Computed values

With r2SCAN+rVV10, we obtain for the reaction N-WF3(NH2)2* + NH3 → N-WF2(NH2)3* + HF (co-reactant's ligand exchange; following N-H* + WF6 → N-WF5* + HF and then N-WF5* + NH3 → N-WF4(NH2)* + HF and then N-WF4(NH2)* + NH3 → N-WF3(NH2)2* + HF; the grafted W is bonded to one N of the surface; one surface proton has also moved) on β-Si3N4(0001) surface with 6.0 NH2/nm² and 6.0 NH/nm² (in-plane supercell area of 1.50 nm²) a zero-point energy correction to the transition-state energy relative to the separated reactants of 0.02 eV and a ZPE contribution to ΔE_rxn (separated products relative to separated reactants) of -0.06 eV.
With r2SCAN+rVV10, we obtain for the reaction Si-Si + HBr → Si-Br + H-Si of one molecule with one Si-Si bond in amorphous H12Si108 (a-Si:H, 10 at.% H) (bond length 2.29 Å at one typical site, Si under attack bonded to 1 H and 3 Si, leaving Si to 4 Si, inclined 103°, 113° and 123° to the bond) (remark: a learned potential made the glass; some cells of the glass have a lower form; the attacked bond doesn't fully break) a ΔE_ZPE at the TS (vs. free gas + empty glass) of -0.04 eV.
Calculations on the etch step (*Ge)2(*GeBr)GeBr + Br(g) → Ge-Br-Ge, with the radical bridging the two atoms whose bond has parted (Br• breaking the Ge-Ge dimer bond) on Ge(100)-(2×1) passivated with one Br per dimer atom (two per dimer) (surface area of 1.28 nm² per cell) with r2SCAN+rVV10 (remark: the saddle may be that of another motion; without the halogen atom's spin-orbit coupling) yield a zero-point energy correction to the transition-state energy, relative to the separated reactants of 0.01 eV.
With r2SCAN+rVV10, we obtain for the reaction Ge-Ge + HCl → Ge-Cl + H-Ge of one molecule with one Ge-Ge bond in amorphous GeSe (at one 2.52 Å bond picked as typical, with the attacked Ge bonded to 4 Ge, and the leaving Ge to 2 Se and 2 Ge at angles of 85°, 114° and 120° to the bond) (remark: a learned potential made the glass; other bonds change too) a ΔE_ZPE at the TS (vs. free gas + empty glass) of -0.05 eV and a ZPE correction to the reaction energy (from the gas-phase molecule and pristine glass) of 0.06 eV.
With r2SCAN+rVV10, we obtain for the reaction O-H* + Sn(OMe)4 → O-Sn(OMe)3* + MeOH (first ligand exchange) on hydroxylated β-Ga2O3(010) with 5.8 terminal and 5.8 bridging OH/nm² (A = 1.37 nm² per surface cell) a zero-point energy correction to the transition-state energy relative to the separated reactants of -0.08 eV and a ZPE(separated products) − ZPE(separated reactants) of -0.04 eV.
With r2SCAN+rVV10, we obtain for the reaction W-O + HBr → W-Br + H-O of one molecule with one W-O bond in vitreous WO3 (one bond chosen as representative, 1.91 Å long, coordination 5 O at the attacked W and 2 W at the leaving O, angle at that O 108°) (remark: a learned potential made the glass; its cells are open ones, with large voids; the attacked bond doesn't fully break) a ΔE_ZPE at the TS (vs. free gas + empty glass) of -0.01 eV and a ZPE correction to the reaction energy (from the gas-phase molecule and pristine glass) of 0.15 eV.
With r2SCAN+rVV10, we obtain for the reaction O-H* + Si2Cl6 → O-Si(SiCl3)Cl2* + HCl (first ligand exchange; SiCl3 = trichlorosilyl) on wurtzite ZnO(10-10), hydroxylated with 3.0 nm⁻² terminal OH, 3.0 nm⁻² bridging OH and 3.0 nm⁻² H2O (A = 1.34 nm² per surface cell) a zero-point energy correction to the transition-state energy relative to the separated reactants of 0.01 eV and a ZPE(separated products) − ZPE(separated reactants) of -0.12 eV.
With r2SCAN+rVV10, we obtain for the reaction Si-N + HBr → Si-Br + H-N of one molecule with one Si-N bond in vitreous Hf2Si2O5N2 (at one 1.75 Å bond picked for a low transition state and as typical, with the attacked Si bonded to 2 O and 2 N, and the leaving N to 3 Si at angles of 110° and 120° to the bond) (remark: a learned potential made the glass; other bonds change too; the attacked bond doesn't fully break; a higher saddle may lie on the way) a ΔE_ZPE at the TS (vs. free gas + empty glass) of 0.00 eV.